First-principles data

Q: What does transition-state theory on optB88-vdW//r2SCAN+rVV10 give for the reaction O-H* + Mo(cht)(CO)3 → O-Mo(CO)3(cht·H)* (Mo(cht)(CO)3 = tricarbonyl(cycloheptatriene)molybdenum) on methylated a-SiO2 (SiOCH model) with 2.8 Si-CH3 and 1.4 OH per nm² (1.45 nm² cell, gas at 10 Pa) (remark: r2SCAN+rVV10 missed its lab check on sticking probabilities; a lower path may exist; a structure isn't fully relaxed; one patch of a glass that a learned potential made; the product can fall back, so it assumes a further step that takes 1 s; the slab may have a lower form)?
A: The log10 of the net rate per site in s⁻¹, ignoring competing reactions (150 °C) is -6.6, the log10 of the net rate per site in s⁻¹, ignoring competing reactions (250 °C) is -8.2, the log10 of the net rate per site in s⁻¹, ignoring competing reactions (350 °C) is -9.3 and the log10 of the net rate per site in s⁻¹, ignoring competing reactions (450 °C) is -10.1.

Task: estimate the transition-state theory on HSE06-D3(BJ)//r2SCAN+rVV10 result for the reaction RuO4 → RuO4* (in which the surface's Si-N bond parts) at a full inhibitor layer of benzotriazole (bound by benzotriazole + NH2* → C6H4N3* + NH3; 3.4 per nm²), less one molecule per cell, on non-crystalline Si3N4 with 4.3 surface NH2 and 4.3 surface NH per square nanometer (1.16 nm² cell, gas at 10 Pa) (remark: not checked against measurements; from a constrained structure, not a true saddle; its edge-sharing tetrahedra may be unusually reactive; one patch of a glass that a learned potential made; the final products' energy is unknown; the slab has a lower form; with estimated vibrations).
Answer: log10 of the net rate per site in s⁻¹, ignoring competing reactions (150 °C) -39.3, log10 of the net rate per site in s⁻¹, ignoring competing reactions (250 °C) -31.6 and log10 of the net rate per site in s⁻¹, ignoring competing reactions (350 °C) -26.4